Formula	Symmetry	System	Functional	Nearest-neighbor distance of Ni at the dislocation core [Å]	net charge of Ni at the dislocation core from Löwdin population analysis [e]	Distance of the lowest-energy site from the dislocation core centre [Å]	ΔV/V (Voronoi) of its most favorable site in the clean core [%]
tungsten	Im3̄m	Ni_W at a ⟨100⟩-type edge dislocation, ⟨100⟩(011) slip system, dislocation line along ⟨011⟩, one defect every 8.9 Å along the dislocation	DFT (PBEsol)	2.49	0.46	1.8	-5.7